At the PBEsol+DMFT level, trigonal Al2NbW3N2 (P3m1) shows a highest long-lived on-site d-electron moment in the paramagnetic (PM) phase of 0.145 μB, a max. instantaneous d moment of 1.690 μB and a mass enhancement m*/m of 1.024.
At the r2SCAN meta-GGA level, tetragonal Mg4CsSbAs2 (P4/mmm) shows an elastic constant C13 of 10.62 GPa, an elastic constant C33 of 39.70 GPa, an elastic constant C44 of 9.11 GPa, a Poisson's ratio νH in the Hill approximation of 0.242, a vL (polycrystal) of 3.721 km s⁻¹ and an aggregate shear-wave velocity VS of 2.171 km s⁻¹.
At the HSE06 hybrid DFT level, monoclinic ordered Cs0.5Rb0.5O (C2/c) shows an average volume per atom of 25 A^3/atom.
At the HSE06+D3 level, monoclinic C18H15NO2 (P2_1) (under 1.5 GPa pressure) shows a first-shell O bond distance (max.) of 1.487 angstrom and a volumetric strain of -8.944 %.
According to DFT-LDA, cubic Co2VGe (Fm-3m) (remark: doubtful) has an average volume per atom of 11 A^3/atom.
At the DFT (PBEsol) level, trigonal Mg4S2SeTe (P3m1) ((0001) in-plane biaxial strain of +1%) (remark: without LO-TO splitting) shows a highest-frequency Γ mode without LO–TO splitting of 353 cm⁻¹.
At the DFT (PBEsol) level, tetragonal AlCu3Ni (I4mm) (under 5 GPa pressure) shows a calculated band-gap energy of 0.0 eV.
According to DFT (PBEsol), orthorhombic NbLu3O7 (Pnma) (remark: without LO-TO splitting) has a highest-frequency Γ mode without LO–TO splitting of 898 cm⁻¹.
According to DFT (PBEsol), BaSrPd2Rh4In8 (P2/m) has an average volume per atom of 22 A^3/atom.
According to DFT (PBEsol), tetragonal Bi2Zn2RbCs (P4mm) has a min. optical phonon freq. at Γ (imag. as negative) of 31.01 cm⁻¹.
At the rev-vdW-DF2 level, orthorhombic InB3N2P2 (Pmm2) ((010) in-plane biaxial strain of -3%) shows an average volume per atom of 13 A^3/atom.
At the SevenNet-l3i5 (machine-learned potential) level, orthorhombic AlMn3B4 (Pmmm) (remark: doubtful: it relaxed to a cell whose proportions differ from the given one's by over 8%) shows a min. optical phonon freq. at Γ (imag. as negative) of 106.0 cm⁻¹.
According to rev-vdW-DF2, monoclinic Mo2W2SeTe7 (Cm) ((100) in-plane biaxial strain of -1%) has an average volume per atom of 24 A^3/atom.
At the HSE06 hybrid DFT level, orthorhombic BiLi9Sb2 (Immm) shows an average volume per atom of 18 A^3/atom.
According to mTASK, trigonal Pd2Co5Mn3 (P3m1) has an electronic DOS in a window of about ±0.2 eV centered on the Fermi energy of 0.654 states/eV per atom, a DOS spin polarization near EF of -58.67 % and a largest local magnetic moment (spin contribution) of 4.062 μB.
According to revTPSS, Na3Li3Zn2NiO6 (P31m) has a DOS spin polarization near EF of -99.62 % and a largest local magnetic moment (spin contribution) of 1.500 μB.